Simulation summary

SrTa2O6 in Pnma was studied in the study of doping limits (r²SCAN, against HSE06's band edges), where its n-type doping limit below the conduction-band bottom equals -0.50 eV and its p-type doping limit above the valence-band top equals 1.63 eV.